[r2SCAN+SOC] orthorhombic W2B3(1 0 0) slab in Imm2, film thickness 12.1 Å (remark: doubtful: it includes the strain energy of another functional's geometry): surface energy = 3.42 J/m2
[DFT (LDA)] hexagonal Al3AsSb2(10-10) slab in P6_3mc, film thickness 3.7 Å: surface energy = 0.57 J/m2
[DFT (r2SCAN)] trigonal TaNbW4(11-20) slab in P-3m1, film thickness 6.8 Å: surface energy = 3.29 J/m2
[r2SCAN+SOC] Sr6Pt2Au in P-31m, (11-20) surface, 14.8 Å film (remark: doubtful: it includes the strain energy of another functional's geometry): surface energy = 0.63 J/m2